Simulation summary

## gas-phase dissociative electron attachment e⁻ + Ru(acac)2(CO)2 → Ru(acac)2(CO)⁻ + CO, acac: acetylacetonato
ωB97M-V//ωB97X-D3(BJ) results
remark: not checked against measurements
thermochemical threshold energy at 0 K: 0.53 eV

## reaction Ti(N(CH3)2)3(Cp)* → Ti(N(CH3)2)3* + (Cp)* on Si-terminated C54-TiSi2(111)
harmonic transition-state theory on optB88-vdW//rev-vdW-DF2 results
remark: the same calculation in rev-vdW-DF2 missed its lab check on barriers; the surface itself rearranges; a much lower path may exist; DFT didn't follow the whole path
log10 of the backward rate constant in s⁻¹ (300 °C, per site at unit coverages): 2.1